DFT results

ωB97M-V//ωB97X-D3(BJ) run on the gas-phase dissociation AsOBr3⁻ → AsOBr2⁻ + Br (remark: not checked against measurements) finished: ΔE_diss(0 K) = 1.01 eV